Calculated properties

1. GaLiRb₂F₆ (Fm3̄m): DFT-HSE06 calculated band gap 8.81 eV
2. TiAgLiO₃ (R3c): DFT-HSE06 calculated band gap 3.79 eV
3. Au₄W₃Ta₂Mg₃ (P4/mmm): DFT-r2SCAN net spin moment 0.00 Bohr magnetons per atom
4. In₂BaO₄ (P2₁/c): an independent-particle absorption spectrum (r²SCAN+rVV10, shifted to HSE06's gap) calculated optical absorption edge minus bandgap 0.46 eV, birefringence Δn at 589 nm 0.016, refractive index at a wavelength of 589 nm 2.07